DFT results

At the PBEsol level, a neutral Ni-on-Co antisite in Fe2CoNi5 (Pbam) (32-atom cell) shows a density of states within about 0.4 eV of the Fermi energy of 0.815 states/eV per atom, a DOS spin polarization near EF of -53.45 %, a cell spin magnetic moment of 40.2 μ_B and a maximum spin magnetic moment on a single atom of 2.829 μ_B.
At the GAM level, a Ga_In center (site 4 of 4) in ordered In0.8Al0.2As0.2Sb0.8 (P1, #1) (1 out of 12) shows a calculated gap between the highest occupied and lowest unoccupied levels of 0.000 eV.
According to r2SCAN, the (0 0 1) Rh3Ni2CuAl6 surface (C2/m, #12) (18.7-Å-thick slab) has a density of states within about 0.2 eV of the Fermi energy of 0.417 states/eV per atom.
According to N12-SX, ordered Cs0.5Rb0.5Sn2Br5 (I422, #97) has a calculated energy band gap of 3.26 eV.
According to r2SCAN, a neutral Ga vacancy in GaAl5P6 (R3) (48-atom cell) has a cell spin magnetic moment of 3 μ_B and a maximum spin magnetic moment on a single atom of 0.382 μ_B.
According to r2SCAN, the (1 1 0) AgAl surface (P4/mmm, #123) (10.1-Å-thick slab) has a nearest-neighbor distance averaged over all atoms of 2.806 Å, an extent of the slab's atomic coordinates along the surface normal of 8.161 Å and a minimum interatomic distance of 2.757 Å.
At the HSE06 level, the (10-10) Zr2Ni4ZnAl surface (P-3m1, #164) (10.5-Å-thick slab) (remark: doubtful: it includes the strain energy of another functional's geometry) shows a γ_surf of 2.32 J/m².
At the PBEsol level, a Sb_Sn center in Li2HgSnTe4 (I-42m, #121) (1 out of 4) shows a ΔE_sub of 0.98 eV.
According to r2SCAN-L, MnFe (R-3m, #166) has a density of states within about 0.4 eV of the Fermi energy of 1.222 states/eV per atom, a DOS spin polarization near EF of 67.05 % and a maximum spin magnetic moment on a single atom of 2.015 μ_B.
At the HSE06 level, ordered In0.5Al0.5As0.625P0.125Sb0.25 (P1, #1) shows an effective mass of electrons of 0.10 mₑ.
According to r2SCAN+SOC, a V_Pd^{×} center (5-fold site) in La2Pd3InSn4 (P-4m2, #115) (supercell size: 30 atoms) has a density of states within about 0.4 eV of the Fermi energy of 0.425 states/eV per atom.
According to PBEsol, the (0 0 1) Mo2VO6 surface (P42/mnm, #136) (16.6-Å-thick slab) has a work function of 4.00 eV.
At the mBEEF level, Si substituting for Sb in half-Heusler ErNiSb (F-43m) (1 in 8) (remark: doubtful: it includes the strain energy of another functional's geometry) shows a ΔE_sub of 1.35 eV.
At the TM level, a neutral P vacancy (next to 2 Os and 2 P) in alpha-OsP4 (P21/c) (30-atom cell, P-rich) (remark: doubtful: it includes the strain energy of another functional's geometry) shows an E_form of 3.62 eV.
According to HSE06, the (10-11) Co3Sn4 surface (R-3m, #166) (10.3-Å-thick slab) has a density of states within about 0.2 eV of the Fermi energy of 0.482 states/eV per atom.
According to MACE-MPA-0 (machine-learned potential), a P_S center (site 4 of 8) in Ta2WSnS8 (P1, #1) (1 out of 16) (remark: doubtful: it includes the strain energy of another functional's geometry) has a ΔE_sub of 1.10 eV.
At the PBEsol level, ZrAuZn2 (Cmcm, #63) shows a density of states within about 0.4 eV of the Fermi energy of 0.468 states/eV per atom.
According to LDA, an Al_B center in a sheet of AgBSe2 (1 out of 8) (remark: doubtful: it includes the strain energy of another functional's geometry) has a ΔE_sub of -1.62 eV.
At the MS-B86bl level, a V_P^{×} center (site 4 of 5) in In3Al3P5As (P1, #1) (24-atom simulation cell, with respect to the elemental phases) (remark: doubtful: it includes the strain energy of another functional's geometry) shows an E_form of 3.19 eV.
At the r2SCAN level, the (10-11) Ni2CuSn4 surface (R-3m, #166) (10.7-Å-thick slab) shows a work function of 4.47 eV.
According to r2SCAN, a V_Ge^{×} center (next to 4 Cu and 4 Ta) in TaCuGe2 (P4/nmm, #129) (32-atom simulation cell, with respect to the elemental phases) has an E_form of 1.63 eV.
According to r2SCAN, the (1 0 0) TiFePt2 surface (I4/mmm, #139) (5.8-Å-thick slab) (remark: doubtful) has a nearest-neighbor distance averaged over all atoms of 2.688 Å, an extent of the slab's atomic coordinates along the surface normal of 3.964 Å and a minimum interatomic distance of 2.672 Å.
According to HSEsol, a neutral Sb vacancy (6-fold site) in BiSbSTe2 (P1) (30-atom cell) has a calculated gap between the highest occupied and lowest unoccupied levels of 0.000 eV and a maximum spin magnetic moment on a single atom of 0.202 μ_B.
At the PET-OMAD-S (machine-learned potential) level, a Zr_Nb^{×} center (site 1 of 2) in ZrNb3N4 (P-6m2, #187) (32-atom simulation cell, with respect to the elemental phases) shows an E_form of -1.19 eV.
At the PBEsol level, a Ta_Ti center in Ca2TiIr3 (P63/mmc, #194) (1 out of 6) shows a density of states within about 0.4 eV of the Fermi energy of 0.674 states/eV per atom.
According to PBEsol, an Al_Sn center in Ba5Ga5Sn (P-6m2, #187) (1 out of 4) has a density of states within about 0.4 eV of the Fermi energy of 0.486 states/eV per atom.
At the HSE06 level, the (1 1 0) FrGaSSe surface (P-1, #2) (10.6-Å-thick slab) shows a calculated energy band gap of 3.43 eV.
According to HISS, a Lu_Sc center in Sc3C2 (R-3c, #167) (1 out of 18) (remark: doubtful: the cells may differ in a second way, such as a distortion that only some of them made, so their differences needn't come from the stated change) has a density of states within about 0.4 eV of the Fermi energy of 0.378 states/eV per atom.
According to PBEsol, Co9B2Si4 (I-42m, #121) has a density of states within about 0.4 eV of the Fermi energy of 0.842 states/eV per atom, a DOS spin polarization near EF of -10.89 % and a maximum spin magnetic moment on a single atom of 0.287 μ_B.
At the PET-MAD-S 1.6 (machine-learned potential) level, Mg6InGa5 (C2/m, #12) shows a wavenumber of the lowest-lying optical phonon at the Brillouin zone centre (negative if imaginary) of 52.95 cm^-1.
According to HSE12s, Co2Ga3 (P-3m1) has an incompressibility of 163 GPa.
At the PET-OMAD-S (machine-learned potential) level, the (0 1 0) Pt7Cu4 surface (P-1, #2) (4.6-Å-thick slab) shows a γ_surf of 2.04 J/m².